First-principles data

r2SCAN run on O at the Σ9 (221)[1-10] symmetric tilt grain boundary in bcc Mo, interstitial, 1.12 solute atoms per nm² finished: shortest O-Mo contact = 2.05 Å, net atomic charge of the O solute from Bader analysis = -1.23 e, change in grain boundary normal expansion with respect to the clean boundary = 0.05 Å